Computed values

bare NiSi(010), in the setting Pnma, whose b is the shortest axis versus amorphous SiO2 with 4.1 OH per nm², initial uptake of HfCl4 after the inhibitor aniline (100 Pa; a layer with a one-molecule gap in each cell wherever it stays), under 10 Pa of precursor / transition-state theory on rev-vdW-DF2//r2SCAN+rVV10 (no better than guessing on published processes) (remark: this method missed its lab check on sticking probabilities; first steps on ideal surfaces, not a film's selectivity; one patch of a glass that a learned potential made; the limits are for a further step that takes 1 s or no time; the slab has a lower form; this approach missed its lab check on selectivity; uptake on NiSi(010) may be too low) / lower bound of log10 of the NiSi(010)-to-SiO2 uptake-rate ratio at 150 °C: -7.6 / lower bound of log10 of the NiSi(010)-to-SiO2 uptake-rate ratio at 250 °C: -9.0 / lower bound of log10 of the NiSi(010)-to-SiO2 uptake-rate ratio at 350 °C: -9.6 / upper bound of the log10 uptake-rate ratio of NiSi(010) to SiO2 at 150 °C: 0.1 / upper bound of the log10 uptake-rate ratio of NiSi(010) to SiO2 at 250 °C: 0.4 / upper bound of the log10 uptake-rate ratio of NiSi(010) to SiO2 at 350 °C: 1.0